Simulation summary

Q: What does DFT-HSE06 give for CaCsHF2 [P4/mmm]?
A: The Hill shear modulus is 25.80 GPa, the Hill-averaged Young's modulus is 63.51 GPa, the elastic stiffness coefficient c11 is 95.71 GPa, the elastic stiffness coefficient c12 is 25.82 GPa, the elastic stiffness coefficient c13 is 17.60 GPa and the elastic stiffness coefficient c33 is 55.28 GPa.

Task: estimate the SOGGA result for a neutral Ga vacancy in PbGaBO4 [Pnma] (28-atom cell).
Answer: net magnetic moment of the simulation cell (spin only) 2.997 μB and maximum spin magnetic moment on a single atom 0.483 μB

Q: What does DFT-r2SCAN give for WReSe4 [Pmmn] (remark: doubtful: it includes the strain energy of another functional's geometry)?
A: The enthalpy of formation is -0.38 eV/atom.

Q: What does AM05 give for a (100)-oriented film of MnNaRb2F6 (with a thickness of about 12 Å)?
A: The maximum spin magnetic moment on a single atom is 3.579 μB.